At the r2SCAN+rVV10 level, In2Se7 (P212121, no. 19) shows a cell volume per atom of 29.8 A^3/atom.